According to ωB97X-D3(BJ), the gas-phase reaction CoCp(CO)2 + Si(NH2)4 → Co(NH2)(CO)2 + Si(NH2)3(cyclo[CHCHCHCHCH]) (second reactant: a molecular model of an amino group; surface modeled: silicon nitride) (remark: a ground state's spin is unsure) has a d(Co–N) of the new bond in the first product of 1.84 Å, a MBO(Co–N) for the new bond in the first product of 0.86 and a Co Hirshfeld charge (first product) of 0.18 e.